Computed values

With r2SCAN+U, we obtain for Mn5SiO12 (Cmmm) a shear modulus μ of 138 GPa and a Young's modulus of 351 GPa.